Calculated properties

Crystal  Symmetry  Method  Calculated band gap [eV]
Ir₃Al  I4/mcm, No. 140  DFT (LDA)  0.00
Zr₂Ir₂Cu  C2/c, No. 15  BLYP  0.00